DFT results

Task: estimate the rev-vdW-DF2 result for a layer of atomic F on the Si-terminated CoSi2(111) surface (F areal density 10.1 atoms nm⁻²) (remark: this method missed its lab check on pure metals; the thin clean slab is slightly more stable with its upper planes slid).
Answer: mean adsorption energy per F atom (F taken from gaseous HF minus ½ H2, negative if exothermic) -1.16 eV

Q: What does RPBE on rescaled rev-vdW-DF2 geometries give for a layer of atomic F on the Cu(111) surface (F areal density 9.9 atoms nm⁻²) (remark: the same calculation in rev-vdW-DF2 missed its lab check on pure metals)?
A: The mean adsorption energy per F atom (F taken from gaseous HF minus ½ H2, negative if exothermic) is 0.17 eV.